Calculated properties

Calculations on the reaction Pt(CH3)2(CO)2(g) + 2 N2O(g) → Pt(s) + 4 CO(g) + 3 H2(g) + 2 N2(g) with CCSD(T) with measured sublimation enthalpies yield a reaction enthalpy at 298 K of -3.99 eV.
Calculations on the reaction Co(iPr-amd)2(g) + 2 SiH2Cl2(g) → CoSi2(s) + 2 CH3CH(CH3)NCCH2(g) + 2 CH3CN(g) + C2H4(g) + 3 H2(g) + 4 HCl(g) (iPr-amd: N,N'-diisopropylacetamidinate) with ωB97M-V with measured sublimation enthalpies and rev-vdW-DF2's formation energy of the solid (remark: this method missed its lab check) yield a reaction enthalpy at 298 K of 7.47 eV.
With ωB97M-V with measured sublimation enthalpies and rev-vdW-DF2's formation energy of the solid, we obtain for the reaction 4 TiCpCl3(g) + SiHCl3(g) + H2(g) → TiSi(s) + 3 TiCl4(g) + 10 C2H2(g) + 3 HCl(g) (remark: this method missed its lab check) a reaction enthalpy at 298 K of 24.55 eV.
Calculations on the reaction Ru(Me-amd)2(CO)2(g) + Al(CH3CH(CH2)CH3)3(g) → RuAl(s) + 3 CH3C(CH2)CH3(g) + 4/3 CH3CCH(g) + 4 HCN(g) + 2 CO(g) + 35/6 H2(g) (Me-amd: N,N'-dimethylacetamidinate) with ωB97M-V with measured sublimation enthalpies and rev-vdW-DF2's formation energy of the solid (remark: this method missed its lab check) yield a reaction enthalpy at 298 K of 9.44 eV.
With ωB97M-V with measured sublimation enthalpies, we obtain for the reaction Co(acac)2(g) + CH3CH2OH(g) → Co(s) + CH3CHO(g) + 4 C2H4(g) + 2 CO2(g) (acac: acetylacetonate) (remark: this method missed its lab check) a reaction enthalpy at 298 K of 2.71 eV.
Calculations on the reaction Mo(C6H6)2(g) + 12 O2(g) → Mo(s) + 12 CO2(g) + 6 H2(g) with ωB97M(2) with measured sublimation enthalpies (remark: the same calculation in ωB97M-V missed its lab check) yield a reaction enthalpy at 298 K of -51.08 eV.
Calculations on the reaction WOF4(g) + 3 H2(g) → W(s) + H2O(g) + 4 HF(g) with ωB97M-V with measured sublimation enthalpies (remark: this method missed its lab check) yield a reaction enthalpy at 298 K of 1.20 eV.
With ωB97M(2) with measured sublimation enthalpies and rev-vdW-DF2's formation energy of the solid, we obtain for the reaction 3 Al(C2H5)3(g) + 2 Ni(CO)4(g) → Ni2Al3(s) + 9 C2H4(g) + 8 CO(g) + 9/2 H2(g) (remark: the same calculation in ωB97M-V missed its lab check) a reaction enthalpy at 298 K of 12.45 eV.
With ωB97M-V with measured sublimation enthalpies, we obtain for the reaction Cu(acac)2(g) + 3/2 O2(g) → Cu(s) + 2 CH3C(O)CHO(g) + 2 CH2CO(g) + H2O(g) (acac: acetylacetonate) (remark: this method missed its lab check) a reaction enthalpy at 298 K of -1.90 eV.
Calculations on the reaction Ni(iPr-dad)2(g) + 24 N2O(g) → Ni(s) + 12 CO2(g) + 4 HCN(g) + 14 H2(g) + 24 N2(g) (iPr-dad: 1,4-diisopropyl-1,4-diazabutadiene) with ωB97M-V with measured sublimation enthalpies (remark: this method missed its lab check) yield a reaction enthalpy at 298 K of -64.25 eV.
Calculations on the reaction TiF4(g) + 7/2 SiHCl3(g) + 4 H2(g) → TiSi2(s) + SiHF3(g) + 1/2 SiF2(g) + 21/2 HCl(g) with ωB97M(2) with measured sublimation enthalpies and rev-vdW-DF2's formation energy of the solid (remark: the same calculation in ωB97M-V missed its lab check) yield a reaction enthalpy at 298 K of 6.83 eV.
With ωB97M-V with measured sublimation enthalpies and rev-vdW-DF2's formation energy of the solid, we obtain for the reaction Ni(iPr-amd)2(g) + 3/4 [AlH(CH3)2]2(g) → NiAl(s) + 1/2 Al(CH3)3(g) + 2 CH3CH(CH3)NC(CH3)NC(CH3)CH3(g) + H2(g) + 3/2 CH4(g) (iPr-amd: N,N'-diisopropylacetamidinate) (remark: this method missed its lab check) a reaction enthalpy at 298 K of -1.08 eV.
With ωB97M(2) with measured sublimation enthalpies and rev-vdW-DF2's formation energy of the solid, we obtain for the reaction 5 Mo((CH3)3CN)2(N(CH3)2)2(g) + 3 SiH4(g) → Mo5Si3(s) + 10 CH3C(CH2)CH3(g) + 20 HCN(g) + 31 H2(g) (remark: the same calculation in ωB97M-V missed its lab check) a reaction enthalpy at 298 K of 28.89 eV.
Calculations on the reaction Ru(acac)3(g) + BH3(g) → Ru(s) + BH2OC(CH3)(CHC(CH3)(O))(g) + 1/5 CHCCHCO(g) + 2.433 CH3CHCH2(g) + 19/10 CO2(g) (acac: acetylacetonate) with ωB97M(2) with measured sublimation enthalpies (remark: the same calculation in ωB97M-V missed its lab check) yield a reaction enthalpy at 298 K of -1.37 eV.
With ωB97M-V with measured sublimation enthalpies and rev-vdW-DF2's formation energy of the solid, we obtain for the reaction 5 Ti(CH3)2Cp2(g) + 13 SiH4(g) → Ti5Si3(s) + 10 cyclo[CH(SiH3)CHCHCHCH](g) + 5 C2H4(g) + 16 H2(g) (remark: this method missed its lab check) a reaction enthalpy at 298 K of 4.54 eV.
With ωB97M-V with measured sublimation enthalpies and rev-vdW-DF2's formation energy of the solid, we obtain for the reaction ScCl3(g) + 7 SiHCl3(g) → ScSi(s) + 6 SiCl4(g) + 7/2 H2(g) (remark: this method missed its lab check) a reaction enthalpy at 298 K of 0.04 eV.